Calculated properties

According to DFT (r2SCAN), HfO2: polar orthorhombic HfO2 with 1 C and 3 Si added, and 3 Hf removed, structure 4134d1 has an energy from the start of -1.29 eV.